r2SCAN predicts that Rb3MnH5 (space group I4/mcm, tetragonal) has a Pugh's ratio B/G of 1.45, a longitudinal sound velocity vL of 3.17 km/s, a transverse sound velocity of 1.90 km/s, a Debye velocity of 2.10 km/s, a θ_Debye of 227 K and a minimum lattice thermal conductivity κ_min of 0.51 W/mK.
r2SCAN shifted to the HSE06 gap predicts that RbBi3O4I2 (space group Amm2, orthorhombic) has a static refractive index n(0) of 2.31, an electronic contribution to the dielectric constant of 5.33, a real part of the complex refractive index at 589 nm of 2.45, a static electronic birefringence of 0.165, a double refraction for 589 nm light of 0.213 and an Abbe value of 11.